Computed values

TiHfC₂ (Pmmn); HISS+SOC; DOS near EF (about ±0.2 eV) 0.085 states/eV per atom
Au2CuSn4 (C2/m), (110) surface, 7.7 Å film; DFT (PBEsol) (remark: doubtful); DOS near EF (about ±0.2 eV) 0.424 states/eV per atom
ZnNiBe₆ (R3̄m), (112̄0)-oriented surface, 3.7 Å film; SG4; DOS near EF (about ±0.2 eV) 0.356 states/eV per atom
Cu₃Au₂, (001) thin film, about 15 Å thick, with Pd for the outermost Au; HSE06 hybrid DFT; DOS near EF (about ±0.2 eV) 0.255 states/eV per atom
ZnPt₂RhSc₄ (R3̄m), (101̄0)-oriented surface, 6.6 Å film; r2SCAN meta-GGA; DOS near EF (about ±0.2 eV) 0.709 states/eV per atom
Cu₃Ag₅ (C2/m), (100)-oriented surface, 4.5 Å film; r2SCAN meta-GGA (remark: doubtful); DOS near EF (about ±0.2 eV) 0.324 states/eV per atom
Pt₃Nb, (100) thin film, about 9 Å thick, with Pd for the outermost Pt; HSE03; DOS near EF (about ±0.2 eV) 0.617 states/eV per atom
V4Pt5Au (P4/mmm); HSE06 hybrid DFT; DOS near EF (about ±0.2 eV) 0.468 states/eV per atom
AuScY₂ (Imm2), (010)-oriented surface, 7.6 Å film; r2SCAN meta-GGA; DOS near EF (about ±0.2 eV) 1.595 states/eV per atom
Y4Sc3 (I4/mmm), (101) surface, 13.6 Å film; optPBE-vdW; DOS near EF (about ±0.2 eV) 1.815 states/eV per atom
AlCu₂Ba, (101̄0) thin film, about 7 Å thick (on the ordered crystal's own axes), with Co for the outermost Cu; r2SCAN meta-GGA (remark: doubtful); DOS near EF (about ±0.2 eV) 0.765 states/eV per atom
PdRhBaSb₂, (100) thin film, about 9 Å thick (on the ordered crystal's own axes), with Co for the outermost Rh; DFT-LDA; DOS near EF (about ±0.2 eV) 0.787 states/eV per atom; spin polarization near EF -13.49 %; maximum local spin moment 0.550 Bohr magnetons